Calculated properties

formula & space group & system & functional & remark & result \\
\hline
MgCu2SiSe4 & Pmn21 & +3% biaxial strain in the (010) plane & r²SCAN & - & energy relative to the unstrained cell 13.24 meV/atom; mean in-plane stress, positive in tension 3.265 GPa \\
Ga$_{2}$Al$_{2}$NP$_{3}$ & P3m1 & ε = +3% along [0001], all other strain components zero & PBEsol & - & energy relative to the unstrained cell 9.839 meV/atom; uniaxial stress, positive in tension 5.893 GPa \\
Cs$_{2}$CuBrCl$_{6}$ & I4/mmm & shear strain of +3% between the [001] and [100] directions & PET-OMAD-S (machine-learned potential) & - & energy relative to the unstrained cell 0.261 meV/atom; shear stress 0.089 GPa \\
L10 PtFe & - & (001) biaxial strain, ε$_{∥}$ = +1.6%, ε$_{⊥}$ = 0 & MEAM (force field) & not the ground state & energy relative to the unstrained cell 10.58 meV/atom; mean in-plane stress, positive in tension 7.593 GPa \\